compound; space group; system; functional; remark; result
amorphous Al2O3 with 7.2 OH per 100 Å² of surface; -; reaction acetone → C3H5O* + H* (as an enolate), A = 1.11 nm² per cell; rev-vdW-DF2//r2SCAN+rVV10; "r2SCAN+rVV10 missed its lab check on barriers; a lower path may exist; one patch of a glass that a learned potential made; other bonds change too; the slab has a lower form"; transition-state energy (relative to the separated reactants) 0.05 eV
Mo; No. 229; H-N interstitial pair, cell with 108 lattice sites, solute–solute distance 3.03 Å, 1 bridging host atom, H 4-fold and N 6-fold coordinated to Mo; RPBE on rescaled r2SCAN geometries; "not checked against measurements; the interaction reaches far, so further shells and periodic images may matter"; binding energy (positive if they attract) -0.086 eV
second intermediate in the aqueous cleavage of the Si-Si bond of SiH-Si across the dimer of a nine-atom cage cut from Si(100) and capped with H (a cluster model of silicon) by HF2⁻; -; "3 further explicit waters, etchant at 1 mol/L, associative path; at this point: with the bond broken and a new group on the center"; ωB97M-V/SMD//B3LYP-D4; -; "intrinsic atomic orbital charge on the central Si 0.72 e; intrinsic atomic orbital charge on the leaving Si -0.41 e; Si-F Wiberg bond order (new bond) 0.58"
a-InZnO (In:Zn = 1:3); -; "O atom (of a hydroxyl; neighbours Zn at 1.98 Å (which has 4 O), Zn at 2.05 Å (4 O), Zn at 2.21 Å (4 O); H at 0.969 Å; 0.97 Å from the defect) at interstitial H (charge +1; as a hydroxyl; nearest metals Zn at 2.4 Å, Zn at 2.4 Å, Zn at 2.5 Å, Zn at 2.9 Å and Zn at 2.9 Å)"; HSE06 ΔSCF on r2SCAN geometries; "a learned potential made the glass; without the cell's charged background, about 0.2 eV higher per unit of positive charge"; core-level O 1s binding-energy shift (relative to its element's mean in the defect-free film) 2.14 eV
gaseous Ru(PhEt)(chd); -; name: (1,3-cyclohexadiene)(ethylbenzene)ruthenium; ωB97X-D3(BJ); -; "Hirshfeld charge on the Ru atom 0.32 e; Hirshfeld charge on the ethylbenzene ligand -0.02 e; Hirshfeld charge on the 1,3-cyclohexadiene ligand -0.30 e"
amorphous indium gallium zinc oxide with an atomic ratio of In:Ga:Zn = 2:1:2; -; "O atom (bonded to 2 In and 1 Zn; 3.50 Å from the defect) at an O vacancy (charge 0; the missing O was bonded to 1 In and 3 Zn; nearest metals Zn at 1.5 Å, Zn at 1.6 Å, In at 2.0 Å, Zn at 3.1 Å and Ga at 3.6 Å)"; r2SCAN meta-GGA; "not checked against measurements; a learned potential made the glass; with the core hole its sign may differ"; "initial-state O 1s binding-energy shift (relative to its element's mean in the defect-free film) -0.89 eV; initial-state O 1s binding-energy shift (relative to the same atom without the defect) -0.39 eV"
gaseous AlCl2⁻; -; anion of: aluminium dichloride; ωB97M-V//ωB97X-D3(BJ); -; ground-state spin multiplicity 1
AlCaPd; No. 57; r²SCAN meta-GGA geometry, axes labelled b, a, c from longest to shortest; r2SCAN meta-GGA; -; mean Fermi velocity 6.14 ×10⁵ m/s
transition state of the gas-phase reaction MoO2Br2 + cyclo[NHSiH2NHSiH2] → MoO(cyclo[NSiH2NHSiH2])(OH)Br2; -; "singlet path; second reactant: a molecular model of a silazane ring of two Si; surface modeled: silicon nitride"; ωB97X-D3(BJ); -; "magnitude of the imaginary frequency 1257 cm-1; total Hirshfeld charge on the first reactant's atoms 0.02 e"
gaseous SiBr2I2; -; name: dibromodiiodosilane; binary-encounter-Bethe (BEB) theory on Hartree-Fock orbitals with an ωB97M-V threshold; not checked against measurements; "electron-impact ionization rate coefficient (Maxwellian electrons, kT = 2 eV) 7e-16 m³/s; electron-impact ionization rate coefficient (Maxwellian electrons, kT = 3 eV) 5.7e-15 m³/s; electron-impact ionization rate coefficient (Maxwellian electrons, kT = 5 eV) 3.5e-14 m³/s; electron-impact ionization rate coefficient (Maxwellian electrons, kT = 10 eV) 1.7e-13 m³/s"
cubic diamond (C); -; substitutional rhodium atom, charge state +1, free-carrier scattering neglected; PBEsol (partly with r2SCAN force constants) + T-matrix and Boltzmann transport; "the same calculation in r2SCAN missed its lab check on dopants that give free carriers; rough, as it's largely extrapolated to long waves; from a small supercell, whose images affect the defect strongly"; lattice thermal conductivity at 300 K (1e21 defects/cm³) 132 W/(m K)
a-InZnO (In:Zn = 2:1); -; "O atom (bonded to 3 In and 1 Zn; 3.77 Å from the defect) at interstitial H (charge +1; as a hydroxyl; nearest metals Zn at 2.7 Å, In at 2.7 Å, In at 2.9 Å, Zn at 3.0 Å and In at 3.2 Å)"; HSE06 on r2SCAN geometries; "such values missed their lab check; a learned potential made the glass"; quadrupole coupling C_Q of ¹⁷O 2.75 MHz
low-density amorphous InGaZnO4 (5.53 g/cm³); -; "O atom (bonded to 1 In and 2 Ga; 2.93 Å from the defect) at an O vacancy holding two H (charge 0; as two H on metals; the missing O was bonded to 2 In and 1 Zn; nearest metals In at 2.0 Å, Zn at 2.1 Å, In at 2.1 Å, Zn at 3.6 Å and Zn at 3.6 Å)"; r2SCAN meta-GGA; "such values missed their lab check; a learned potential made the glass"; "quadrupole coupling C_Q of ¹⁷O 5.60 MHz; field-gradient asymmetry η 0.07"
isolated slab with 8 metal-atom layers built from bulk ferroelectric Pca21 HfO2 in the (011) orientation; -; polar axis ∥ c, 3 O_ads (peroxide)/37 Å² on each face; r2SCAN+rVV10; not checked against measurements; "mean bond length in cation layer 1 (counted from the polarization's positive face) 2.128 Å; mean bond length in cation layer 2 (counted from the polarization's positive face) 2.122 Å; mean bond length in cation layer 3 (counted from the polarization's positive face) 2.115 Å; mean bond length in cation layer 4 (counted from the polarization's positive face) 2.117 Å; mean bond length in cation layer 5 (counted from the polarization's positive face) 2.115 Å; mean bond length in cation layer 6 (counted from the polarization's positive face) 2.114 Å"
wurtzite OZn; -; complex formed by a missing oxygen atom and a missing oxygen atom, charge +1, spin 1/2, about C1 symmetry, nucleus: Zn with 3 O at 1.93 to 1.94 Å, 3.35 Å from the atom with the most spin; PBEsol on HSE06 geometries; "this charge is never the stable one; the isotropic part lacks core polarization"; "isotropic ⁶⁷Zn hyperfine coupling a 68.6 MHz; axial ⁶⁷Zn hyperfine coupling b (A∥ = a + 2b) 4.74 MHz"
GePd2Y; No. 62; r²SCAN geometry, cell setting with c < b < a; r2SCAN+SOC; -; "ballistic conductance per area (across the (001) plane) 0.177 ×10¹⁵ S/m²; ballistic conductance per area (across the (100) plane) 0.219 ×10¹⁵ S/m²; ballistic conductance per area (across the (010) plane) 0.290 ×10¹⁵ S/m²; ballistic conductance per area (across the (110) plane) 0.247 ×10¹⁵ S/m²; ballistic conductance per area (across the (101) plane) 0.198 ×10¹⁵ S/m²; ballistic conductance per area (across the (011) plane) 0.223 ×10¹⁵ S/m²"
EtCp/NiAl(110) (Al/Ni-terminated); -; in-plane cell area 1.64 nm²; r2SCAN+rVV10//rev-vdW-DF2; not checked against measurements; "mean formation energy per adsorbate (0.6 per nm², against CH4(g) and H2(g)) 7.14 eV; mean formation energy per adsorbate (1.2 per nm², against CH4(g) and H2(g)) 7.20 eV; mean formation energy per adsorbate (1.8 per nm², against CH4(g) and H2(g)) 7.31 eV; mean formation energy per adsorbate (2.4 per nm², against CH4(g) and H2(g)) 7.36 eV; mean formation energy per adsorbate (4.3 per nm², against CH4(g) and H2(g)) 7.63 eV"
orthorhombic Ru2Si3; -; -; rev-vdW-DF2; -; formation energy -0.58 eV per atom
attack of HF2⁻, accompanied by NH4⁺, that cleaves the Si–Ge bond of SiH2(GeH3)-GeH3 (a molecular model of SiGe) in water; -; 3 extra explicit H2O, [preassociated etchant] = 1 M, associative mechanism; PBE0-D3(BJ)/SMD//B3LYP-D4; "this method missed its lab check; the change with temperature is unreliable; rough, as its top isn't a saddle; ωB97M-V's barriers for Ge and SiGe are far above those from measured etch rates"; log10 of the Eyring rate per bond in s⁻¹ (80 °C, 1 mol/L of preassociated etchant) -2.4
β-Si3N4(0001) surface with 6.0 NH2/nm² and 6.0 NH/nm²; -; "reaction N-H* + N-Hf(NEtMe)3* → (N)2Hf(NEtMe)2* + HNEtMe (later ligand exchange; following N-H* + Hf(NEtMe)4 → N-Hf(NEtMe)3* + HNEtMe; the grafted Hf is bonded to one NH and one NH2 of the surface), A = 1.50 nm² per surface cell"; r2SCAN+rVV10; -; "zero-point correction to the activation barrier -0.12 eV; zero-point correction to the reaction energy (to the separated products) -0.02 eV"
clean W(110); -; "reaction HfCp(OMe)3 → Hf(C5H5)(OMe)2* + OMe* (HfCp(OMe)3 = (cyclopentadienyl)trimethoxohafnium) at a full inhibitor layer of bis(dimethylamino)dimethylsilane (bound by SiMe2(NMe2)2 → SiC4H12N* + C2H6N*; 1.3 per nm²), A = 1.48 nm² per cell"; r2SCAN+rVV10; "a spectator ligand has slipped on or left its metal; an unconfirmed saddle; the inhibitors move aside, over an unknown barrier"; "Bader charge of the reacting Hf atom at the transition state 2.33 e; Bader charge of the reacting O atom at the transition state -1.22 e"
clean Ru(0001); -; "reaction [C4H10O3P]* + HfI4 → I* + [C4H10O3P]HfI3* at a full inhibitor layer of butylphosphonic acid (bound by BuPO3H2 → PC4H10O3* + ½ H2; 5.7 per nm²), less one molecule per cell,, A = 1.57 nm², P = 10 Pa"; transition-state theory on rev-vdW-DF2//r2SCAN+rVV10; "not checked against measurements; from a constrained structure, not a true saddle; includes a rearrangement of the surface; the reference layer relaxed to a lower form; the top may be a constrained point on the way into the layer; with estimated vibrations"; "Arrhenius activation energy of the reaction from the adsorbed state (250 °C) 1.51 eV; log10 of the rate constant of the reaction from the adsorbed state in s⁻¹ (250 °C) -1.1; log10 of the reaction probability per collision (250 °C) -15.6"
periodic (101) heterostructure of rutile-structured TiO2 and SiO2; -; 1 and 1 cation planes in turn, stress-free, space group P21, the ideal rutile cell's axes, single domain at 0 K and fixed strain; DFT (PBEsol); "the same calculation in r2SCAN+rVV10 missed its lab check; the cell is polar, so this may be a frozen ferroelectric's response; undoped rutile TiO2 comes out much too soft"; "mean static permittivity 49.2; static permittivity normal to the layers 32.8; static permittivity along a 61.2; static permittivity along b 56.8; static permittivity along c 29.7"
wurtzite AlN with hafnium substituted on 6.25% of cation sites and a compensating cation-vacancy concentration of 2.08% of cation sites; -; (0001) film, +1% biaxial strain, one Al44Hf3N48 SQS; HSE06 on r2SCAN+rVV10 geometries; this method missed its lab check; calculated band gap (counting any defect levels) 3.86 eV
H-precovered 4H-SiC(0001) surface with bilayer steps, bare only where the reaction needs open sites; -; "reaction SiH4(g) → SiH3* + H* (dissociative adsorption; SiH3 goes to the C atom and H to the Si atom) at an atom of a step's edge and the lower terrace's nearest (bare C and bare Si), A = 2.62 nm² per surface cell"; r2SCAN+rVV10; -; "Si-C distance at the transition state (a bond that the reaction forms) 3.15 Å; H-Si distance at the transition state (a bond that the reaction forms) 2.35 Å; Si-H distance at the transition state (a bond that the reaction breaks) 1.52 Å; lower bound on the transition state's imaginary frequency 141 cm-1"
cubic Y2O3; Ia-3; interstitial O, charge -1, spin 1/2, about C1 symmetry, nucleus: Y with 7 O at 2.29 to 2.40 Å, 2.36 Å from the atom with the most spin; r2SCAN on HSE06 geometries; "this charge is never the stable one; the isotropic part lacks core polarization"; "isotropic ⁸⁹Y hyperfine coupling a 3.34 MHz; axial ⁸⁹Y hyperfine coupling b (A∥ = a + 2b) -0.34 MHz"
AlCl3 adsorbate on dimerized Si0.5Ge0.5(100), 2×1 reconstruction, every dimer atom carrying exactly one Cl; -; coverage 0.82 × 10¹⁴ cm⁻², molecular state; r2SCAN+rVV10; one random arrangement of the alloy; "shortest bond from adsorbate Al to surface Cl 2.36 Å; largest change in Al-Cl bond length on adsorption 0.052 Å"
Ta(HBr)NBr3* decomposition to TaNBr3* and HBr* over the N-terminated (10-11) facet of epsilon-TaN; -; -; RPBE//rev-vdW-DF2; the saddle has no imaginary mode on a rigid slab; activation barrier from the adsorbed reactant 0.41 eV
gas-phase dissociative electron attachment e⁻ + Ir(acac)3 → Ir(acac)2⁻ + acac; -; acac: acetylacetonato; PBE0-D3(BJ)//ωB97X-D3(BJ); not checked against measurements; thermochemical threshold energy at 0 K 2.22 eV
a-SiO2 (4.1 Si-CH3/nm²); -; "O atom (in C2H4O; bonded to C, and to Si of the surface) of reacted MeCHO (turned into C3H7O (with CH3 from the slab, on Si)), areal coverage of 0.69 per square nanometer"; r2SCAN on r2SCAN+rVV10 geometries; "one small patch, and a learned potential made the glass; other products may be lower"; "Bader charge of O (ground state) -1.40 e; Bader charge of O (with the core hole, counting its charge) -0.79 e; adsorbate's gain of Bader electrons with the core hole (which overstates the charge transfer) 0.34"
Pt; No. 225; self-supporting film (orientation (100), thickness 2.94 nm), 15 ML thick; PBEsol + non-self-consistent spin-orbit coupling; -; density of states at the Fermi level 1.81 states/(eV atom)
amorphous indium gallium zinc oxide with an atomic ratio of In:Ga:Zn = 1:1:2; -; "In atom (with a share of the trapped electrons; neighbours O at 2.13, 2.15, 2.19 and 2.31 Å; nearest metal Zn at 2.72 Å; 4.12 Å from the defect) at interstitial H (charge -1; as a hydroxyl; nearest metals Zn at 2.5 Å, In at 2.6 Å, Zn at 2.6 Å, Zn at 2.9 Å and Zn at 3.0 Å)"; r2SCAN meta-GGA; "such values missed their lab check, which had only other elements; a learned potential made the glass; it may ionize in a larger cell; metals trap two of the electrons, and in HSE06 such forms are almost never as stable as charge +1; includes a lasting rearrangement of the glass"; "quadrupole coupling C_Q of ¹¹⁵In -291 MHz; field-gradient asymmetry η 0.33"